Calculated properties

Q: What does PBEsol give for arsenic replacing selenium (As_Se) (site 2 of 5) in Mo₄Se₅Te₃ in P3m1, No. 156 (1/15 substitution) (remark: doubtful: it includes the strain energy of another functional's geometry)?
A: The substitutional energy is 1.32 eV.